β-Si3N4(0001) with 6.0 OH and 6.0 NH per nm², N atom (in C12H33HfN4; bonded to H, 2 C and Hf) of reacted Hf(NEtMe)4 (turned into C12H33HfN4 (with H from the slab, on O)), coverage 0.67 per nm² by r2SCAN on r2SCAN+rVV10 geometries (remark: the surface is metastable, as it has a lower form; other products may be lower) => Bader charge of N (ground state) -1.20 e, Bader charge of N (with the core hole, counting its charge) -1.21 e, adsorbate's gain of Bader electrons with the core hole (which overstates the charge transfer) 0.09